| Compound | Case | Theory | Remark | Result |
|---|---|---|---|---|
| Ru (0001), bare | (benzene)(1,3-cyclohexadiene)ruthenium adsorbed on a full inhibitor layer of bis(dimethylamino)dimethylsilane (bound by SiMe2(NMe2)2 → SiC6H17N2* + ½ H2; 1.9 per nm²), less one molecule per cell,, 1.57 nm² cell | transition-state theory on rev-vdW-DF2//r2SCAN+rVV10 | not checked against measurements; with estimated vibrations | Arrhenius activation energy of molecular desorption at 250 °C 1.78 eV; log10 of the first-order rate constant for molecular desorption in s⁻¹ at 150 °C -3.1; log10 of the first-order rate constant for molecular desorption in s⁻¹ at 250 °C 1.0; log10 of the first-order rate constant for molecular desorption in s⁻¹ at 350 °C 3.7 |
| Co (0001), bare | butylphosphonic acid adsorbed, 1.47 nm² cell | transition-state theory on optB88-vdW//r2SCAN+rVV10 | not checked against measurements | Arrhenius activation energy of molecular desorption at 250 °C 1.32 eV; log10 of the first-order rate constant for molecular desorption in s⁻¹ at 150 °C 3.5; log10 of the first-order rate constant for molecular desorption in s⁻¹ at 250 °C 6.5; log10 of the first-order rate constant for molecular desorption in s⁻¹ at 350 °C 8.5; log10 of the first-order rate constant for molecular desorption in s⁻¹ at 450 °C 10.0 |
| a-SiO2 with an OH site density of 4.1 sites/nm² | (benzene)(1,3-cyclohexadiene)ruthenium adsorbed on a full inhibitor layer of bis(dimethylamino)dimethylsilane (bound by SiMe2(NMe2)2 + H* → SiC4H12N* + C2H7N; 2.1 per nm²), less one molecule per cell,, 1.45 nm² cell | transition-state theory on rev-vdW-DF2//r2SCAN+rVV10 | not checked against measurements; one patch of a glass that a learned potential made; the reference layer relaxed to a lower form; the slab has a lower form; with estimated vibrations | Arrhenius activation energy of molecular desorption at 250 °C 0.61 eV; log10 of the first-order rate constant for molecular desorption in s⁻¹ at 150 °C 10.7; log10 of the first-order rate constant for molecular desorption in s⁻¹ at 250 °C 12.1; log10 of the first-order rate constant for molecular desorption in s⁻¹ at 350 °C 13.0 |
| a-HfO2 with an OH site density of 6.7 sites/nm² | methanethiol adsorbed, 1.19 nm² cell | transition-state theory on HSE06-D3(BJ)//r2SCAN+rVV10 | not checked against measurements; one patch of a glass that a learned potential made | Arrhenius activation energy of molecular desorption at 250 °C 0.84 eV; log10 of the first-order rate constant for molecular desorption in s⁻¹ at 150 °C 6.4; log10 of the first-order rate constant for molecular desorption in s⁻¹ at 250 °C 8.3; log10 of the first-order rate constant for molecular desorption in s⁻¹ at 350 °C 9.6; log10 of the first-order rate constant for molecular desorption in s⁻¹ at 450 °C 10.5 |
| amorphous Ta2O5 with 4.7 OH per nm² | butylphosphonic acid adsorbed, 1.27 nm² cell | transition-state theory on rev-vdW-DF2//r2SCAN+rVV10 | not checked against measurements; one patch of a glass that a learned potential made; the slab has a lower form | Arrhenius activation energy of molecular desorption at 250 °C 1.97 eV; log10 of the first-order rate constant for molecular desorption in s⁻¹ at 150 °C -2.4; log10 of the first-order rate constant for molecular desorption in s⁻¹ at 250 °C 2.1; log10 of the first-order rate constant for molecular desorption in s⁻¹ at 350 °C 5.1; log10 of the first-order rate constant for molecular desorption in s⁻¹ at 450 °C 7.3 |
| Cu2O(100) surface bearing 5.6 bridging OH groups per nm², representing the native oxide of copper | bis(cyclopentadienyl)ruthenium adsorbed, 1.43 nm² cell | transition-state theory on r2SCAN+rVV10 | not checked against measurements | Arrhenius activation energy of molecular desorption at 250 °C 0.79 eV; base-10 logarithm of the Arrhenius A factor for non-dissociative desorption in s⁻¹ at 250 °C 16.3; log10 of the first-order rate constant for molecular desorption in s⁻¹ at 150 °C 6.9; log10 of the first-order rate constant for molecular desorption in s⁻¹ at 250 °C 8.7; log10 of the first-order rate constant for molecular desorption in s⁻¹ at 350 °C 9.9; log10 of the first-order rate constant for molecular desorption in s⁻¹ at 450 °C 10.8 |
| amorphous WO3 with 4.1 OH per nm² (a model of tungsten's native oxide) | bis(ethylcyclopentadienyl)ruthenium adsorbed on a full inhibitor layer of trimethoxy(propyl)silane (bound by Si(nPr)(OMe)3 + H* → SiC5H13O2* + CH4O; 2.0 per nm²), 1.46 nm² cell | transition-state theory on rev-vdW-DF2//r2SCAN+rVV10 | not checked against measurements; one patch of a glass that a learned potential made; with estimated vibrations | Arrhenius activation energy of molecular desorption at 250 °C 0.64 eV; log10 of the first-order rate constant for molecular desorption in s⁻¹ at 150 °C 10.5; log10 of the first-order rate constant for molecular desorption in s⁻¹ at 250 °C 12.0; log10 of the first-order rate constant for molecular desorption in s⁻¹ at 350 °C 13.0 |
| Si0.5Ge0.5(100), with OH on each dimer's Si and H on its Ge, on alternate sides of the row | aniline adsorbed, 1.22 nm² cell | transition-state theory on r2SCAN+rVV10 | not checked against measurements; one random arrangement of the alloy | Arrhenius activation energy of molecular desorption at 250 °C 0.65 eV; base-10 logarithm of the Arrhenius A factor for non-dissociative desorption in s⁻¹ at 250 °C 17.5; log10 of the first-order rate constant for molecular desorption in s⁻¹ at 150 °C 9.8; log10 of the first-order rate constant for molecular desorption in s⁻¹ at 250 °C 11.3; log10 of the first-order rate constant for molecular desorption in s⁻¹ at 350 °C 12.3; log10 of the first-order rate constant for molecular desorption in s⁻¹ at 450 °C 13.0 |
| Cu (110), bare | aniline adsorbed, 1.08 nm² cell | transition-state theory on rev-vdW-DF2//r2SCAN+rVV10 | this method missed its lab check on desorption | Arrhenius activation energy of molecular desorption at 250 °C 1.14 eV; log10 of the first-order rate constant for molecular desorption in s⁻¹ at 150 °C 4.4; log10 of the first-order rate constant for molecular desorption in s⁻¹ at 250 °C 7.0; log10 of the first-order rate constant for molecular desorption in s⁻¹ at 350 °C 8.8; log10 of the first-order rate constant for molecular desorption in s⁻¹ at 450 °C 10.0 |
| a-Si3N4 surface bearing 4.3 NH2 groups and 4.3 NH groups per nm² | tetrakis(dimethylamido)molybdenum adsorbed on a full inhibitor layer of acetic acid (bound by AcOH + NH2* → C2H3O2* + NH3; 4.3 per nm²), less one molecule per cell,, 1.16 nm² cell | transition-state theory on HSE06-D3(BJ)//r2SCAN+rVV10 | not checked against measurements; one patch of a glass that a learned potential made; the slab has a lower form; with estimated vibrations | Arrhenius activation energy of molecular desorption at 250 °C 0.74 eV; log10 of the first-order rate constant for molecular desorption in s⁻¹ at 150 °C 9.8; log10 of the first-order rate constant for molecular desorption in s⁻¹ at 250 °C 11.5; log10 of the first-order rate constant for molecular desorption in s⁻¹ at 350 °C 12.6 |
| a-Al2O3 with an OH site density of 7.2 sites/nm² | Mo(CO)6 adsorbed on a full inhibitor layer of CF3COOH (bound by CF3COOH + OH* → C2O2F3* + H2O; 3.6 per nm²), less one molecule per cell,, 1.11 nm² cell | transition-state theory on ωB97M-V//r2SCAN+rVV10 | not checked against measurements; one patch of a glass that a learned potential made; the slab has a lower form; with estimated vibrations | Arrhenius activation energy of molecular desorption at 250 °C 1.07 eV; log10 of the first-order rate constant for molecular desorption in s⁻¹ at 150 °C 4.0; log10 of the first-order rate constant for molecular desorption in s⁻¹ at 250 °C 6.4; log10 of the first-order rate constant for molecular desorption in s⁻¹ at 350 °C 8.1 |
| Ir (111), bare | MoCl5 adsorbed, 1.02 nm² cell | transition-state theory on rev-vdW-DF2//r2SCAN+rVV10 | this method missed its lab check on desorption | Arrhenius activation energy of molecular desorption at 250 °C 3.37 eV; log10 of the first-order rate constant for molecular desorption in s⁻¹ at 150 °C -21.1; log10 of the first-order rate constant for molecular desorption in s⁻¹ at 250 °C -13.4; log10 of the first-order rate constant for molecular desorption in s⁻¹ at 350 °C -8.2; log10 of the first-order rate constant for molecular desorption in s⁻¹ at 450 °C -4.5 |
| amorphous TiO2 with 4.1 OH per nm² | tetrakis(dimethylamido)hafnium adsorbed on a full inhibitor layer of butylphosphonic acid (bound by BuPO3H2 + OH* → PC4H10O3* + H2O; 3.4 per nm²), 1.46 nm² cell | transition-state theory on rev-vdW-DF2//r2SCAN+rVV10 | not checked against measurements; one patch of a glass that a learned potential made; with estimated vibrations | Arrhenius activation energy of molecular desorption at 250 °C 0.78 eV; log10 of the first-order rate constant for molecular desorption in s⁻¹ at 150 °C 9.7; log10 of the first-order rate constant for molecular desorption in s⁻¹ at 250 °C 11.5; log10 of the first-order rate constant for molecular desorption in s⁻¹ at 350 °C 12.7 |
| Mo (110), bare | Mo(CO)6 adsorbed on a full inhibitor layer of HCOOH (bound by HCOOH → CHO2* + ½ H2; 7.2 per nm²), less one molecule per cell,, 1.54 nm² cell | transition-state theory on r2SCAN+rVV10 | not checked against measurements; with estimated vibrations | Arrhenius activation energy of molecular desorption at 250 °C 0.95 eV; base-10 logarithm of the Arrhenius A factor for non-dissociative desorption in s⁻¹ at 250 °C 19.1; log10 of the first-order rate constant for molecular desorption in s⁻¹ at 150 °C 7.7; log10 of the first-order rate constant for molecular desorption in s⁻¹ at 250 °C 9.9; log10 of the first-order rate constant for molecular desorption in s⁻¹ at 350 °C 11.4 |
| bare W(110) | chlorotrimethylsilane adsorbed, 1.13 nm² cell | transition-state theory on rev-vdW-DF2//r2SCAN+rVV10 | this method missed its lab check on desorption | Arrhenius activation energy of molecular desorption at 250 °C 0.57 eV; log10 of the first-order rate constant for molecular desorption in s⁻¹ at 150 °C 9.1; log10 of the first-order rate constant for molecular desorption in s⁻¹ at 250 °C 10.4; log10 of the first-order rate constant for molecular desorption in s⁻¹ at 350 °C 11.3; log10 of the first-order rate constant for molecular desorption in s⁻¹ at 450 °C 11.9 |
| bare WC(0001), ending in W | bis(ethylcyclopentadienyl)ruthenium adsorbed on a full inhibitor layer of aniline (bound by aniline → C6H6N* + ½ H2; 3.4 per nm²), 0.88 nm² cell | transition-state theory on optB88-vdW//r2SCAN+rVV10 | not checked against measurements; crowded by its periodic images; with estimated vibrations | Arrhenius activation energy of molecular desorption at 250 °C 1.17 eV; log10 of the first-order rate constant for molecular desorption in s⁻¹ at 150 °C 4.2; log10 of the first-order rate constant for molecular desorption in s⁻¹ at 250 °C 6.9; log10 of the first-order rate constant for molecular desorption in s⁻¹ at 350 °C 8.7 |